According to r2SCAN+rVV10, the reaction Mo(CO)6 → MoC5O5* + CO* on pristine NiSi(010) in the Pnma setting, where b is the smallest lattice parameter (1.13 nm² periodic slab model) (remark: the slab has a lower form) has a Mo–C separation at the saddle point for the bond that breaks of 2.10 angstrom, a lower bound on the magnitude of the imaginary vibrational frequency at the transition state of 49 cm-1 and a ΔZPE‡ relative to the separated reactants of -0.01 eV.

According to r2SCAN+rVV10, the reaction Mo(CO)6 → Mo(CO)5* + CO on germanium (100) surface, 2×1 dimer reconstruction, with one hydrogen atom on each dimer atom (1.28 nm² periodic slab model) has a Mo–C separation at the saddle point for the bond that breaks of 3.04 angstrom, a lower bound on the magnitude of the imaginary vibrational frequency at the transition state of 84 cm-1 and a ΔZPE‡ relative to the separated reactants of -0.04 eV.